First-principles data

the reaction cyclo[CH(SiH2)CHCHCHCH]* → (Cp)* + SiH2* on Co/Si-terminated CoSi(100) | RPBE//rev-vdW-DF2 (remark: not checked against measurements) | reaction energy (each species adsorbed separately): 0.26 eV
amorphous InGaZnO_x (In/Ga/Zn molar ratio 4/2/3), O atom (bonded to 2 In and 1 Zn at 1.89 to 2.10 Å), undefected host, quenched structure no. 1 | LAK on r²SCAN geometries (remark: such values missed their lab check; a learned potential made the glass) | quadrupole coupling C_Q of ¹⁷O: 5.80 MHz
a shorted capacitor of tetragonal (P4mm) PbTiO3 (001) between IrO2-ended SrIrO3(001) electrodes, 17 cation planes thick, ending in PbO, cubic perovskite SrIrO3 strained to fit the film, abrupt single-domain model, planes counted from the interface that the polarization points away from | r²SCAN+rVV10 (remark: not checked against measurements) | out-of-plane polar cation-anion offset in cation plane 1: 0.34 Å | out-of-plane polar cation-anion offset in cation plane 2: 0.26 Å | out-of-plane polar cation-anion offset in cation plane 3: 0.36 Å | out-of-plane polar cation-anion offset in cation plane 4: 0.28 Å | out-of-plane polar cation-anion offset in cation plane 5: 0.36 Å | out-of-plane polar cation-anion offset in cation plane 6: 0.28 Å
wurtzite Al0.67Sc0.33N with Hf on 4.17% of the cation sites and C on 4.17% of the anion sites, stress-free, one quasi-random Al30Sc16Hf2C2N46 cell, single domain | r2SCAN meta-GGA (remark: not checked against measurements) | piezoelectric constant e33: 2.74 C/m² | piezoelectric constant e31: -0.72 C/m² | piezoelectric constant e15: -0.19 C/m² | piezoelectric constant e31,f of a clamped film: -2.54 C/m²
Al(CH₃)₂* + ScI₃* → Al(CH₃)₂I* + ScI₂* on Al₃Sc(111) (Al/Sc termination) | r²SCAN+rVV10//rev-vdW-DF2 (remark: the same calculation in rev-vdW-DF2 missed its lab check; the saddle is only one stage's, and another may be higher; the barrier may be too low, as DFT didn't follow the whole path; DFT didn't follow the whole path; the top lies below the separated reactants or products) | activation barrier from the separately adsorbed reactants: 0.51 eV
SiO₂(101) (α-cristobalite, single SiOH: 4.9 nm⁻²), Cl atom (in Cl3GeH2HfO3; bonded to Hf; accepting an H bond from O; one of 3 alike) of the adsorbed product of the step Ge-O-H* + HfCl4 → Ge-O-HfCl3* + HCl (earlier: GeCl4 binds at O-H and loses Cl as HCl, then H2O replaces the grafted group's Cl with OH, releasing HCl (three times)), at a coverage of 0.61/nm² | PBEsol ΔSCF on r²SCAN+rVV10 geometries (remark: not checked against measurements; the product may have lower forms) | core-level Cl 2p3/2 binding-energy shift (relative to Cl bonded to Hf in gaseous HfCl4): -1.57 eV
F-43m GaAs host with tin incorporated at 1.56% of the gallium lattice positions (3.4×10²⁰ cm⁻³), neutral dopants in a periodic supercell, undoped r2SCAN lattice parameters, without SOC | LAK on r²SCAN geometries (remark: the same calculation in HSE06 missed its lab check; the sampled k-points may miss some valleys) | rise of the absorption edge (undoped host with as many electrons in jellium): 0.520 eV | optical effective mass (undoped host with as many electrons in jellium): 0.190 m_e | unscreened plasma energy (undoped host with as many electrons in jellium): 1.58 eV
amorphous In-Ga-O with In:Ga = 1:2, O atom (bonded to 1 In and 2 Ga; 2.65 Å from the defect) at an O vacancy holding two H (charge 0; as two H on metals; the missing O was bonded to 1 In and 2 Ga; nearest metals Ga at 1.9 Å, In at 2.4 Å, In at 3.1 Å, Ga at 3.3 Å and Ga at 3.4 Å) | r2SCAN meta-GGA (remark: such values missed their lab check; a learned potential made the glass; includes a lasting rearrangement of the glass) | quadrupole coupling C_Q of ¹⁷O: 5.00 MHz | field-gradient asymmetry η: 0.41
Cu (Fm-3m, #225), freestanding [111]-oriented nanowire, 0.85 nm in diameter,, periodic cell of 31 atoms, current parallel to the wire, at 300 K | r2SCAN meta-GGA (remark: not checked against measurements) | ballistic conductance (Fermi level shifted by -0.2 eV): 4.17 G₀ | ballistic conductance (Fermi level shifted by -0.1 eV): 6.25 G₀ | ballistic conductance (Fermi level shifted by +0.1 eV): 6.33 G₀ | ballistic conductance (Fermi level shifted by +0.2 eV): 4.87 G₀
the gas-phase reaction MoHCl3 → MoCl2 + HCl | transition-state theory on ωB97M(2)//PBE0-D3(BJ) (remark: not checked against measurements; the products need a change of spin) | log10 of the high-pressure rate constant in s⁻¹ (200 °C): -13.8 | log10 of the high-pressure rate constant in s⁻¹ (300 °C): -8.8 | log10 of the high-pressure rate constant in s⁻¹ (400 °C): -5.3
single rhenium adatom on suspended monolayer HfS₂ (1T polytype) without defects | rev-vdW-DF2 on r²SCAN+rVV10 geometries (remark: not checked against measurements) | barrier to pass through the sheet from where it lands: 1.68 eV
the gas-phase dissociative electron attachment e⁻ + GeMe2I → GeMe2 + I⁻ | B2GP-PLYP-D3(BJ)//ωB97X-D3(BJ) (remark: not checked against measurements; a structure keeps a stray imaginary mode) | thermochemical threshold energy at 0 K: -0.94 eV
bare (001) face of TiSi₂ in the C54 structure (Strukturbericht notation), MoO2Cl2 adsorbed on a full inhibitor layer of ethanol (bound by EtOH → C2H5O* + H*; 5.1 per nm²), less one molecule per cell,, supercell area of 1.57 nm² | transition-state theory on r²SCAN+rVV10 (remark: not checked against measurements; the slab has a lower form; with estimated vibrations) | Arrhenius activation energy of molecular desorption (400 °C): 1.72 eV | log10 of the prefactor of molecular desorption in s⁻¹ (400 °C): 17.9 | log10 of the rate constant of molecular desorption in s⁻¹ (250 °C): 1.3 | log10 of the rate constant of molecular desorption in s⁻¹ (400 °C): 5.0 | log10 of the rate constant of molecular desorption in s⁻¹ (550 °C): 7.3
rutile-type TiO₂ with 4 In and 4 Sb substituted on the Ti sublattice per 8-formula-unit cell, lowest arrangement found, stress-free, space group P-421m, the ideal rutile cell's axes a ≤ b, single domain at 0 K and fixed strain | DFT (PBEsol) (remark: the same calculation in r2SCAN+rVV10 missed its lab check; the gap is narrow, which makes responses unsure; undoped rutile TiO2 comes out much too soft) | permittivity between fields of ±1 MV/cm (along b): 15.0 | polarization induced by 1 MV/cm (along b): 1.24 μC/cm² | energy density stored at 1 MV/cm (along b): 0.62 J/cm³
Si(001)-(2×1) with H on the surrounding sites and one Sb atom in the nearest non-bonded equivalent top-layer site, reaction Cl* + H* → HCl(g) (recombinative desorption) at neighbouring atoms of two dimers in one row (Si-Cl and Si-H), Sb left uncapped by H, simulation cell 2.36 nm² in area | rev-vdW-DF2//r²SCAN+rVV10 (remark: not checked against measurements) | reaction energy (to the separated products): 3.10 eV | reaction energy (to the adsorbed products, before desorption): 2.92 eV | desorption energy of the gaseous product: 0.18 eV
gas-phase reaction ZrCp(NMe2)3 + NH3 → Zr(NH2)(NMe2)3 + CpH | transition-state theory on r²SCAN-D4//PBE0-D3(BJ) (remark: not checked against measurements; the barrier from the reactants' complex may be much higher) | log10 of the rate per molecule in s⁻¹ under 100 Pa of the co-reactant (200 °C): -9.1 | log10 of the rate per molecule in s⁻¹ under 100 Pa of the co-reactant (300 °C): -7.1 | log10 of the rate per molecule in s⁻¹ under 100 Pa of the co-reactant (400 °C): -5.7